DFT (PBE) gives the Br–Si–O–Si(NH)(O)–Br dimer structure under +2% strain a strain and crowding energy of 0.90 eV per dimer and an ionisation energy of 5.49 eV.
DFT (PBE) predicts that the H–Si–S–Si–OCH3 dimer configuration under −1% strain has a strain and crowding energy of 0.23 eV per dimer and an ionisation energy of 4.29 eV.
DFT (PBE) gives the H-Si(O)-Si-OCH3 dimer (applied strain: +0.5%) a strain and crowding energy of 1.19 eV per dimer and an ionisation energy of 4.55 eV.
DFT (PBE) gives the dimerized H3CO–Si(O)(O)–Si–Br surface strained by −1% a strain and crowding energy of 0.74 eV per dimer and an ionisation energy of 4.44 eV.
DFT (PBE) predicts that a surface with H–Si(O)–S–Si–Cl dimers subjected to +1.5% strain has a strain and crowding energy of 1.12 eV per dimer and an ionisation energy of 5.41 eV.
DFT (PBE) gives the strained H2N-Si(O)-O-Si(NH)-OH dimer (ε = +0.5%) a strain and crowding energy of 1.06 eV per dimer and an ionisation energy of 3.97 eV.
DFT (PBE) predicts that the −1.5%-strained surface with H3CO–Si(O)(O)–Si–PH2 dimers has a strain and crowding energy of 0.74 eV per dimer and an ionisation energy of 4.12 eV.
DFT (PBE) predicts that H3CO–Si–S–Si–OH dimers at +0.5% strain has a strain and crowding energy of 0.25 eV per dimer and an ionisation energy of 4.45 eV.
DFT (PBE) predicts that HO–Si–O–Si(O)(O)–CH3 dimers at +1.5% strain has a strain and crowding energy of 0.18 eV per dimer and an ionisation energy of 4.03 eV.
DFT (PBE) predicts that the +1% strained Si surface made up of F-Si-Si-Cl dimers has a strain and crowding energy of 0.21 eV per dimer and an ionisation energy of 5.92 eV.
DFT (PBE) gives the dimer with oxygen bridging H3C–Si(NH) and Si(O)–OCH3 a strain and crowding energy of 1.49 eV per dimer and an ionisation energy of 3.74 eV.
DFT (PBE) gives H2N–Si(O)–S–Si–OH dimers at +0.5% strain a strain and crowding energy of 0.49 eV per dimer and an ionisation energy of 4.45 eV.
DFT (PBE) gives the H–Si–NH–Si(O)–H surface dimer strained by −1% a strain and crowding energy of 0.94 eV per dimer and an ionisation energy of 3.99 eV.
DFT (PBE) gives H2P–Si–S–Si–OH dimers a strain and crowding energy of 0.48 eV per dimer.
DFT (PBE) predicts that Cl–Si(O)(O)–CH2–Si–F dimers at −1% strain has a strain and crowding energy of 0.92 eV per dimer and an ionisation energy of 5.07 eV.
DFT (PBE) predicts that the +0.5%-strained HO–Si(NH)–S–Si–OH dimer surface has a strain and crowding energy of 0.84 eV per dimer.